When V_O near the a-Al₂O₃/a-InGaZn₄O₇ interface (at a depth of 3.7 Å in amorphous InGaZn₄O₇ from interface 1, with 1 In and 3 Zn nearest neighbors) is calculated with DFT-HSE06 (remark: one site in one model; a metastable level; the glass itself may hold the carrier; this method missed its lab check), the Fermi level above the amorphous InGaZn₄O₇ VBM at which charge states +1 and 0 have equal formation energy is 1.61 eV, the energy from the +1/0 transition level up to the amorphous InGaZn₄O₇ CBM is 0.86 eV, the Fermi level above the amorphous Al₂O₃ VBM at which charge states +1 and 0 have equal formation energy is 1.36 eV and the energy from the +1/0 transition level up to the amorphous Al₂O₃ CBM is 4.08 eV.
We ran HISS on an O vacancy with added 2 H near the interface of amorphous HfO2 on amorphous InGaZn4O7 (0.6 Å into the amorphous InGaZn4O7 from interface 1) (remark: one site in one model; the glass itself may hold the carrier; the passivant doesn't stay bonded at the defect; a nearby site is lower; a lower state of another sort isn't counted; the same calculation in HSE06 missed its lab check) and found that its Fermi level above the amorphous InGaZn₄O₇ VBM at which charge states +4 and +2 have equal formation energy is 2.68 eV.